Simulation summary

[r²SCAN] LiGeB6 [Cmce]: G-modulus = 140 GPa, Young's modulus E = 326 GPa
[r²SCAN+rVV10] Cs7NaPb8 intermetallic [Pa-3]: formation energy = -0.4 eV/atom
[r²SCAN] ScHf4Tc3O [P4/mmm]: G-modulus = 79 GPa, Young's modulus E = 205 GPa
[r²SCAN+U] CdMn3Sb4O14 [P3121]: volume = 12 A^3/atom
[Boltzmann equation in r²SCAN] PdF2 [Pa-3], temperature: 300 (remark: without scattering by spins): κ_l,avg (300 K, phonon BTE, r2SCAN) = 10.55 W m⁻¹ K⁻¹, κ_lat along the lowest-conductivity axis (T = 300 K, BTE, r²SCAN) = 10.55 W m⁻¹ K⁻¹, lattice thermal conductivity anisotropy ratio κ_max/κ_min at 300 K (BTE, r2SCAN) = 1.00
[r²SCAN] LuAP (LuAlO3) [P63/mmc], (21-30)-oriented surface: surface energy γ = 1.3 J/m2
[r²SCAN+U] lithium chromium oxide (LiCrO2) [Fd-3m]: bulk modulus B_0 = 146 GPa [measured: LiCrO2 (R-3m): bulk modulus = 161 GPa]
[DD-r²SCANH with spin-orbit coupling] CuCsTeS3 [P213]: DD-r2SCANH minimum direct gap minus fundamental gap = 0.06 eV